First-principles data

Within r2SCAN with HSE06 band edges, Bi_{Pb} in PbTi3O7 (P21/m, no. 11) (in the growth limit that most favours this defect) (remark: further charges may be stable) is found to have a formation energy with Fermi level in mid gap of -0.60 eV.